Calculated properties

According to LAK on r2SCAN geometries, an In atom (bonded to 6 O; 3.51 Å from the defect) at interstitial H (charge +1; as a hydroxyl; nearest metals Ga at 2.3 Å, Zn at 2.6 Å, Zn at 2.8 Å, Ga at 3.3 Å and In at 3.5 Å) in amorphous InGaZnO4 of low density (5.24 g/cm³) (remark: such values missed their lab check, which had only other elements; a learned potential made the glass) has a ¹¹⁵In quadrupolar coupling constant C_Q of 234 MHz.

At the LAK on r2SCAN geometries level, an In atom (bonded to 5 O at 2.10 to 2.23 Å) in a-InGaZnO (In:Ga:Zn = 2:1:1) (pristine structure from quench run 1) (remark: such values missed their lab check, which had only other elements; a learned potential made the glass; the sign means little, as η is near 1) shows a ¹¹⁵In quadrupolar coupling constant C_Q of 43 MHz.

At the LAK on r2SCAN geometries level, an In atom (bonded to 5 O; 2.54 Å from the defect) at interstitial H (charge +1; as a hydroxyl; nearest metals In at 2.5 Å, In at 2.7 Å, Ga at 2.7 Å, In at 2.8 Å and In at 2.9 Å) in a-InGaZnO (In:Ga:Zn = 10:1:1) (remark: such values missed their lab check, which had only other elements; a learned potential made the glass; includes a lasting rearrangement of the glass) shows a ¹¹⁵In quadrupolar coupling constant C_Q of 260 MHz.

At the LAK on r2SCAN geometries level, an In atom (bonded to 6 O at 2.12 to 2.55 Å) in amorphous In-Zn mixed oxide with a molar In-to-Zn ratio of 1:1 (pristine structure from quench run 4) (remark: such values missed their lab check, which had only other elements; a learned potential made the glass) shows a ¹¹⁵In quadrupolar coupling constant C_Q of -162 MHz.